| formula | symmetry | case | method | remark | E_form [eV] |
|---|---|---|---|---|---|
| Al₂NP | P4̄m2 | neutral copper interstitial defect, 32-atom host supercell, chemical potentials taken from the elemental phases | optB88-vdW | doubtful: it includes the strain energy of another functional's geometry | 1.72 |
| In4Al3As4Sb3 | R3m | neutral As vacancy (site 1 of 4), 42-atom cell, from the pure elements | MACE-MPA-0 (machine-learned potential) | - | 1.59 |
| IrSc₆Sb₂ | P31m | neutral scandium vacancy defect (12-fold site), 27-atom host supercell, chemical potentials taken from the elemental phases | r2SCAN+SOC | doubtful: it includes the strain energy of another functional's geometry | 1.96 |
| Tl₃RbI₄ | Cmmm | neutral thallium antisite on the rubidium site, 32-atom host supercell, chemical potentials taken from the elemental phases | SevenNet-l3i5 (machine-learned potential) | - | 1.67 |
| Sc₂LaMg₉ | C2/m | neutral magnesium vacancy defect (10-fold site), 36-atom host supercell, chemical potentials taken from the elemental phases | PET-OMAD-S (machine-learned potential) | - | 0.88 |
| AuPd₂Sc₅ | I4/mcm | neutral scandium antisite on the gold site, 32-atom host supercell, chemical potentials taken from the elemental phases | vdW-DF-C09 | doubtful: it includes the strain energy of another functional's geometry | 2.12 |
| NaBa4CuC2O10 | I-42m | neutral Ba interstitial, 36-atom cell, from the pure elements | HSE06 | - | 2.18 |
| Ti6Co7Al16 | Fm-3m | neutral Co vacancy (site 1 of 2), 29-atom cell, from the pure elements | r2SCAN | - | 1.10 |
| Mo₁₃W₂ | P1̄ | neutral tungsten vacancy defect, 30-site supercell, μ_Mo at the Mo-rich limit | HSE06 | doubtful: it includes the strain energy of another functional's geometry | 3.86 |
| Mo₆V | R3̄m | neutral molybdenum vacancy defect (next to 5 Mo and 3 V), 28-site supercell, μ_Mo at the Mo-rich limit | MACE-MPA-0 (machine-learned potential) | - | 3.29 |
| Sn₂Pd₉Hf | P4/mmm | neutral palladium vacancy defect (site 1 of 4), 24-atom host supercell, chemical potentials taken from the elemental phases | r2SCAN+SOC | doubtful: it includes the strain energy of another functional's geometry | 2.20 |
| GaIn₇Te₃Se₅ | P3m1 | neutral selenium vacancy defect (site 2 of 5), 48-atom host supercell, chemical potentials taken from the elemental phases | MACE-MPA-0+D3(BJ) (machine-learned potential) | - | 2.48 |
| RhMg₂Si | P6₃/mmc | neutral rhodium vacancy defect, 32-atom host supercell, chemical potentials taken from the elemental phases | PBEsol | doubtful | 3.56 |
| Ta₂Te₃ | - | neutral tantalum vacancy defect (11-fold site) in a sheet, 30-site supercell, μ_Ta at the Ta-rich limit | PBEsol | - | 1.63 |
| TaHf₃Se₈ | P3̄m1 | neutral tantalum antisite on the hafnium site (site 1 of 2), 36-atom host supercell, chemical potentials taken from the elemental phases | rVV10 | - | 1.90 |
| Ag₃Pt₅ | Cmmm | neutral platinum antisite on the silver site (next to 4 Ag and 8 Pt), 32-site supercell, μ_Pt at the Pt-rich limit | PBEsol | - | 0.03 |
| In₄AgSbSe₈ | R3m | neutral selenium vacancy defect (next to 3 In and 1 Sb), 28-atom host supercell, chemical potentials taken from the elemental phases | PET-OMat-S (machine-learned potential) | - | 0.93 |
| MoNbS₂Se₂ | Imm2 | neutral niobium vacancy defect (next to 4 S and 2 Se), 24-atom host supercell, chemical potentials taken from the elemental phases | r2SCAN | doubtful: it includes the strain energy of another functional's geometry | 5.35 |
| InZr₆Hf | P4/mmm | neutral native indium interstitial, 32-atom host supercell, chemical potentials taken from the elemental phases | TM | doubtful: it includes the strain energy of another functional's geometry | 2.23 |
| Ge₂Si₉C | Cm | neutral native germanium interstitial, 36-atom host supercell, chemical potentials taken from the elemental phases | PBEsol | - | 3.20 |
| HfZrSe3Te | P-3m1 | neutral Hf vacancy, 36-atom cell, from the pure elements | HSE06+D3(BJ) | doubtful: it includes the strain energy of another functional's geometry | 9.03 |
| Ga₂CuHf₆ | P6̄2m | neutral gallium vacancy defect, 27-atom host supercell, chemical potentials taken from the elemental phases | PBEsol | - | 3.18 |
| ordered AlAs₀.₇₅Sb₀.₂₅ | Amm2 | neutral antimony vacancy defect, 48-atom host supercell, chemical potentials taken from the elemental phases | HSE06 | doubtful: it includes the strain energy of another functional's geometry | 3.49 |
| Zn₃Hg₄MgS₈ | P3m1 | neutral mercury vacancy defect (site 4 of 4), 48-atom host supercell, chemical potentials taken from the elemental phases | r2SCAN+rVV10 | - | 2.59 |
| InMg₈ | I4/mmm | neutral magnesium vacancy defect (next to 2 In and 10 Mg), 27-site supercell, μ_Mg at the Mg-rich limit | LDA | doubtful: it includes the strain energy of another functional's geometry | 0.92 |
| RhY₃Ge₃ | P1̄ | neutral germanium vacancy defect (next to 1 Ge, 1 Rh and 7 Y), 28-atom host supercell, chemical potentials taken from the elemental phases | HSE06 | doubtful: it includes the strain energy of another functional's geometry | 3.16 |
| Cu₃Ag₂Co₃ | Cm | neutral copper vacancy defect (next to 3 Ag, 5 Co and 4 Cu), 24-atom host supercell, chemical potentials taken from the elemental phases | MACE-MPA-0 (machine-learned potential) | - | 1.02 |
| AlInAu₂Pd₂Ti₂ | P4̄m2 | neutral indium antisite on the aluminum site, 32-atom host supercell, chemical potentials taken from the elemental phases | PBEsol | - | 0.63 |
| Ga₄Pt₄Ca₃ | I4̄2m | neutral calcium vacancy defect (site 2 of 2), 33-atom host supercell, chemical potentials taken from the elemental phases | vdW-DF | doubtful: it includes the strain energy of another functional's geometry | 2.02 |
| Ir₃Ru₃V₂ | P6̄m2 | neutral vanadium antisite on the ruthenium site, 24-atom host supercell, chemical potentials taken from the elemental phases | rSCAN | doubtful: it includes the strain energy of another functional's geometry | -0.75 |
| La5IrGa2 | Pbam | neutral La vacancy (next to 1 Ir), 32-atom cell, from the pure elements | HSE06 | doubtful: it includes the strain energy of another functional's geometry | 2.91 |
| InMg₇ | C2/m | neutral indium antisite on the magnesium site (next to 12 Mg), 32-site supercell, μ_In at the In-rich limit | r2SCAN | - | -0.45 |